Computed values

Compound; System; Functional; Hf-Cl distance (bond that the reaction breaks) [Å]; Hf-Cl Mayer bond order (bond that the reaction breaks); H-N distance (bond that the reaction breaks) [Å]; H-N Mayer bond order (bond that the reaction breaks); Hf-N distance (bond that the reaction forms) [Å]; Hf-N Mayer bond order (bond that the reaction forms)
prereaction complex for gas-phase formation of Hf(NH2)3Cl and HCl from Hf(NH2)2Cl2 and NH3 by protonolysis; singlet; ωB97X-D3(BJ); 2.40; 0.98; 1.02; 0.97; 2.45; 0.31